- In2Al3GaAs4Sb2 (space group P1): GGA-PBEsol (remark: doubtful: it relaxed to a cell whose proportions differ from the given one's by over 8%) V/N 26.4 Å³/atom